Calculated properties

CaSn3O4, 2D form, strained +2% along both in-plane axes by GGA-PBE (remark: doubtful) → electron affinity 3.06 eV
W3Mo2Si10 (Fmmm, No. 69), shear strain of +1.2% between the [100] and [001] directions by optB88-vdW → density of states within about 0.4 eV of the Fermi level 0.115 states/eV per atom
Hf2N2S (P63/mmc, No. 194) by r²SCAN → bulk modulus 180 GPa
antifluorite K2Se by LDA (VWN) → mean electron mass 0.30 m_e
TaNbAs2P2 (Cm), +3% uniaxial strain along [001] by GGA-PBEsol → longest distance from Nb to its first shell of neighbours 3.276 Å, mean transverse strain -0.771 %
CoCu3 (P-6m2, No. 187) by EAM (force field) → volume 11.8 Å³/atom
K2Se3 (Cmc21), -3% biaxial strain in the (010) plane by DFT-LDA (remark: without LO-TO splitting) → top optical phonon 237 cm-1
Sn3Zn2CdS3Se3 (P31m) by HSE06@PBE → calculated band gap 1.35 eV
HfSeTe, sheet, +3.6% biaxial strain in its plane by r²SCAN → electron affinity 4.89 eV
Co4In3Al7 (P63/mmc, No. 194) by GGA-PBE → lattice constant a 8.024 Å, lattice constant c 7.666 Å
Fe3Ni3Si2 (Pmmm, No. 47), +1% isotropic strain within the (100) plane by DFT-LDA → calculated band gap 0.00 eV
Hf2Te3S3, 2D form, strained +3% along both in-plane axes by PET-MAD-S 1.6 (machine-learned potential) → energy relative to the unstrained cell 8.283 meV/atom, mean in-plane stress, positive in tension 1.463 N/m
Li4SrSe2I2 (P4/mmm, No. 123), [110] axis strained uniaxially by +1% by GGA-PBEsol → mean electron mass 0.56 m_e
SrCaGaTaO6 (I-4), +3.6% biaxial strain in the (001) plane by r²SCAN → energy relative to the unstrained cell 24.45 meV/atom, mean in-plane stress, positive in tension 8.785 GPa
GeSi11 (Pmm2, No. 25) by GGA-PBEsol → lattice constant a 3.862 Å, lattice constant b 11.59 Å, lattice constant c 5.451 Å, density 2.596 g/cm³, mean distance to the nearest neighbour 2.358 Å, shortest distance from Ge to its first shell of neighbours 2.390 Å
Pb2TiSnO6 (Pmm2, No. 25) by HSEsol → calculated band gap 3.35 eV